Simulation summary

Compound & Symmetry & Functional & Result \\
\hline
Mg1 O3 Zn2 & No. 40 & DFT (PBE) & Zn–neighbour distance averaged over the 4 closest atoms 2.004 Å \\
Mg1 N8 Si4 Zn3 & No. 1 & DFT (PBE) & Zn–neighbour distance averaged over the 4 closest atoms 2.071 Å \\
Cd1 Mg2 Te5 Zn2 & No. 6 & DFT (PBEsol) & Zn–neighbour distance averaged over the 4 closest atoms 2.657 Å; Mg–neighbour distance averaged over the 4 closest atoms 2.780 Å \\
Cd1 Mg1 O4 Zn2 & No. 6 & DFT (PBEsol) & Zn–neighbour distance averaged over the 4 closest atoms 2.000 Å; Cd–neighbour distance averaged over the 4 closest atoms 2.156 Å \\
Cd3 S2 Se2 Zn1 & No. 42 & DFT (PBE) & Zn–neighbour distance averaged over the 4 closest atoms 2.433 Å \\
ordered Mg$_{0.5}$Zn$_{0.5}$S & No. 8 & DFT (PBEsol) & Zn–neighbour distance averaged over the 4 closest atoms 2.330 Å; Mg–neighbour distance averaged over the 4 closest atoms 2.441 Å \\
CdMgZnO3 & Cm & DFT (PBE) & Zn–neighbour distance averaged over the 4 closest atoms 2.034 Å; Mg–neighbour distance averaged over the 4 closest atoms 1.995 Å \\
Cd3 S1 Se2 Te1 Zn1 & No. 8 & DFT (r2SCAN) & Zn–neighbour distance averaged over the 4 closest atoms 2.494 Å; Cd–neighbour distance averaged over the 4 closest atoms 2.673 Å \\
Zn3CdSe2S2 & Pm & DFT (PBEsol) & Zn–neighbour distance averaged over the 4 closest atoms 2.401 Å; Cd–neighbour distance averaged over the 4 closest atoms 2.532 Å \\